Calculated properties

When holes in Ca3AsBr3 [Pm-3m] is calculated with r2SCAN with spin–orbit coupling, the S at carrier concentration 1e+18 cm⁻³ and T = 600 K is 558 μV K⁻¹, the S at carrier concentration 1e+19 cm⁻³ and T = 600 K is 362 μV K⁻¹, the S at carrier concentration 1e+20 cm⁻³ and T = 600 K is 181 μV K⁻¹ and the S at carrier concentration 1e+21 cm⁻³ and T = 600 K is 77 μV K⁻¹.

We ran HSE06 with spin–orbit coupling on mobile holes (h⁺) in B4 H16 K1 Y1 [Cmcm, orthorhombic] and found that its S at carrier concentration 1e+18 cm⁻³ and T = 600 K is 782 μV K⁻¹, its S at carrier concentration 1e+19 cm⁻³ and T = 600 K is 584 μV K⁻¹, its S at carrier concentration 1e+20 cm⁻³ and T = 600 K is 386 μV K⁻¹ and its S at carrier concentration 1e+21 cm⁻³ and T = 600 K is 194 μV K⁻¹.